formula & system & method & remark & quadrupole coupling constant C_Q of ¹¹⁵In [MHz] & quadrupolar asymmetry parameter η$_Q$ \\
\hline
amorphous InGaO_x (In/Ga = 3/1) & In atom (neighbours O at 2.06, 2.08, 2.09, 2.16 and 2.19 Å; nearest metal In at 3.13 Å; 2.45 Å from the defect) at an O vacancy (charge +2; the missing O was bonded to 3 In; nearest metals In at 2.4 Å, In at 2.6 Å, In at 2.8 Å, In at 2.8 Å and Ga at 2.9 Å) & DFT-r2SCAN & such values missed their lab check, which had only other elements; a learned potential made the glass & 223 & 0.61 \\
amorphous InZnO_x (In/Zn = 5/1) & In atom (bonded to 6 O; 3.17 Å from the defect) at interstitial H (charge +1; as a hydroxyl; nearest metals In at 2.4 Å, In at 2.6 Å, Zn at 2.8 Å, In at 2.8 Å and In at 2.8 Å) & DFT-r2SCAN & such values missed their lab check, which had only other elements; a learned potential made the glass & 281 & 0.69 \\